DFT results

Al2Cs2P2S (C2/m, monoclinic), under biaxial strain of -2% in the (001) plane by hybrid DFT (HSE06) => calculated smallest direct gap 2.765 eV, energy relative to the unstrained cell 6.004 meV/atom, mean in-plane stress, positive in tension -1.778 GPa
Ag2GeMgSe4 (I-42m, tetragonal) by DFT-PBEsol => lowest optical phonon at the zone centre (negative if imaginary) 31.38 cm⁻¹